compound, case, method, remark, result
bare β-Si3N4(0001), "surface N atom (bonded to 2 Si, and to Pt of the adsorbate; 0.1 Å below the adsorbate-free surface's top heavy atom) beside intact adsorbed Pt(MeCp)Me3, coverage 0.67 per nm²", PBEsol ΔSCF on r2SCAN+rVV10 geometries, "its lab check passed, but had no case like this; the surface is metastable, as it has a lower form; partly dissociated, with a bond stretched by over 18%; at best metastable, as a reacted form is lower", "core-level N 1s binding energy (from the vacuum level of the adsorbate-free surface, calibrated to one measured line) 402.00 eV; core-level N 1s binding-energy shift (relative to the substrate's own line) -0.82 eV"
"Si(100)-(2×1), with one NH2 and one H on each dimer, and every NH2 on the same side of the row", "surface N atom (bonded to 2 H and Si, and to Si of the adsorbate; donating an H bond to I, donating an H bond to N; level with the adsorbate-free surface's top heavy atom) beside reacted SiH2I2 (split into H2ISi (on N) and I (with no bond to the surface)), coverage 0.85 per nm²", HSE06 ΔSCF on r2SCAN+rVV10 geometries, "its lab check passed, but had no case like this; other products may be lower", "core-level N 1s binding energy (from the vacuum level of the adsorbate-free surface, calibrated to one measured line) 404.00 eV"